{"formula": "hexagonal TaN", "sg": "P-6m2", "case": "solute Sb atoms, Δμi ≤ 0 and vacancy E_f ≥ 0 as the only bounds on the rich limits, no limits from other compounds", "xc": "DFT-r2SCAN", "remark": "not checked against measurements", "equilibrium activation energy of diffusion as an interstitial, from its most stable site (Ta-rich) [eV]": 13.77, "equilibrium activation energy of diffusion as an interstitial, from its most stable site (N-rich) [eV]": 16.42}
{"formula": "amorphous InGaZnO4 surface with 6.9 OH groups per nm²", "case": "band of the bend of OH bonded to Ga and In (the lower in wavenumber of 2 such; one mode per cell) at the reacting site after the step O-H* + SiH3(NiPr2) → O-SiH3* + HNiPr2, computational cell 1.2 nm² in area", "xc": "DFT-PBEsol", "remark": "not checked against measurements; one small patch, and a learned potential made the glass; the product may have lower forms; less sure, as it couples to atoms that were held", "infrared intensity (per cell, field normal to the surface) [km/mol]": 11}